Simulation summary

Calculations on a neutral O vacancy in Pb3HgRu4O14 (R-3m) (O-rich) with r2SCAN meta-GGA yield a defect formation enthalpy ΔHf of 0.47 eV.